1. OH-terminated amorphous Al2O3 (7.2 OH nm⁻²), reaction PH3 → PH2* + H*, 1.11 nm² supercell: r2SCAN+rVV10 (remark: one patch of a glass that a learned potential made; the slab has a lower form) partial charge of the reacting O atom at the transition state from Bader analysis -1.47 e, partial charge of the reacting Al atom at the transition state from Bader analysis 2.57 e, partial charge of the reacting P atom at the transition state from Bader analysis 1.54 e, partial charge of the reacting H atom at the transition state from Bader analysis -0.55 e
2. OH-terminated amorphous HfO2 (6.7 OH nm⁻²), reaction HfCl4 → HfCl3* + Cl* at a full inhibitor layer of ethanol (bound by EtOH + OH* → C2H5O* + H2O; 5.9 per nm²), less one molecule per cell,, 1.19 nm² supercell: r2SCAN+rVV10 (remark: one patch of a glass that a learned potential made) partial charge of the reacting O atom at the transition state from Bader analysis -1.36 e, partial charge of the reacting Cl atom at the transition state from Bader analysis -0.71 e
3. α-cristobalite SiO2(101) surface with 4.9 single silanols/nm², etch step (*CH2)2(*O)SiF + HF(g) → (*CH2)2SiF2 + *OH (HF breaking the Si-O back bond; CH2 in place of two of the site's O neighbours), 1.63 nm² surface cell: r2SCAN+rVV10 (remark: charges from the smooth valence density) net atomic charge of the reacting O in the TS from Bader analysis -1.57 e, net atomic charge of the reacting Si in the TS from Bader analysis 3.03 e, net atomic charge of the reacting F in the TS from Bader analysis -0.81 e, net atomic charge of the reacting H in the TS from Bader analysis 0.70 e
4. clean anatase TiO2(101), etch step *Ti + *OH + HF(g) → *Ti-F + H2O(g) (HF turning OH into H2O; once the site has reacted with 1 HF), 1.16 nm² surface cell: r2SCAN+rVV10 TS Bader partial charge on the reacting O atom -1.26 e, TS Bader partial charge on the reacting F atom -0.74 e, TS Bader partial charge on the reacting H atom 0.72 e